* GaAlNAs (Pmc2₁): DFT (LDA) density of states within about 0.2 eV of the Fermi level 0.020 states/eV per atom
* Ti₆CN₅ (C2/m), +3% equibiaxial strain in (001): DFT-PBE density of states within about 0.4 eV of the Fermi level 0.418 states/eV per atom, energy relative to the unstrained cell 29.08 meV/atom, mean in-plane stress, positive in tension 15.34 GPa
* Fe₂Co₃Ni₃ (R-3m): RPBE (remark: doubtful: it includes the strain energy of another functional's geometry) formation energy 0.09 eV/atom
* SnSi₅C₆ (Cm), -1.2% equibiaxial strain in (001): PET-OMAD-S (machine-learned potential) energy relative to the unstrained cell 3.881 meV/atom, mean in-plane stress, positive in tension -4.723 GPa
* NaNbS₂ (P6₃/mmc), -3% equibiaxial strain in (11-20): DFT-PBEsol strain normal to the (11-20) plane 1.933 %
* Ti2InC (P63/mmc): PW91 volume 15.2 Å³/atom
* 18H-SiC (P3m1): PBE+D4 calculated band gap 2.00 eV [lab value: SiC (4H, P63mc): band gap = 3.26 eV (indirect)]
* hexagonal MoP: DFT-r2SCAN density of states within about 0.2 eV of the Fermi level 0.371 states/eV per atom, mean Fermi velocity 6.422 10⁵ m/s